DFT results

Crystal; Space group; System; Method; Hole mass (harmonic mean over directions) [m_e]; Shear modulus (Hill average) [GPa]; Young's modulus (Hill average) [GPa]; Elastic constant C11 [GPa]; Elastic constant C12 [GPa]
Al2InBN4; P-42m; -1% uniaxial strain along [001]; GGA-PBEsol; 0.513; 117.8; 298.3; 325.7; 159.2